We ran PET-OMat-S (machine-learned potential) on Fe₂Ir in Cmcm (remark: not the ground state) and found that its cell volume per atom is 12 Å³/atom.